Q: What does LDA (VWN) give for PuGe3 (space group Pm-3m) (remark: not the ground state)?
A: The calculated VBM–CBM gap is 0.00 eV.

Task: estimate the MACE-MPA-0 (machine-learned potential) result for Mg3BeN2O (space group P4/mmm) (remark: without LO-TO splitting).
Answer: highest Γ-point phonon frequency 1231 cm⁻¹

Q: What does rev-vdW-DF2 give for alpha-MgCl2 (space group R-3m)?
A: The B0 is 24 GPa.

Q: What does vdW-DF give for V2Se3 (space group P-31c)?
A: The calculated VBM–CBM gap is 0.00 eV.

Task: estimate the OFR2 result for TaS2 (space group P-6m2).
Answer: density of states within about 0.4 eV of the Fermi energy 0.641 states/eV per atom

Q: What does r2SCAN give for CaBi2HfO6 (space group R3)?
A: The calculated VBM–CBM gap is 3.57 eV.

Task: estimate the PBEsol+D3(BJ) result for Sr3Al2O6 (space group I4/mmm) (+2.4% biaxial strain in the (100) plane, other dimensions held).
Answer: calculated VBM–CBM gap 1.74 eV
When unstrained Sr3Al2O6 (Pa-3) is measured, the band gap is 6.3 eV.

Task: estimate the vdW-DF-cx result for IrWO4 (space group I41md) (uniaxial strain ε = -0.8% along [100]).
Answer: density of states within about 0.4 eV of the Fermi energy 0.447 states/eV per atom

Q: What does HSE06 give for Ca2Cu5Al2 (space group P4/mmm) (remark: doubtful)?
A: The density of states within about 0.2 eV of the Fermi energy is 0.319 states/eV per atom.

Task: estimate the TASK result for ordered Mg0.6Hg0.2Zn0.2Se (space group R3m).
Answer: me* 0.21 m₀

Q: What does PBEsol+U give for layered LiCrO2 (remark: not the ground state)?
A: The magnetization M is 0.75 Bohr magnetons per atom.

Task: estimate the LDA result for NiAs-type CrS (space group P63/mmc) (fixed TiS cell).
Answer: density of states within about 0.2 eV of the Fermi energy 1.428 states/eV per atom, Fermi-surface average of vF 1.750 10⁵ m/s, spin polarisation in the vicinity of the Fermi level 47.92 % and largest local spin magnetic moment μ_spin 1.917 μ_B
When unstrained CrS (C2/c) is measured, the ordered moment is 3.4 μB (for Cr, 77 K).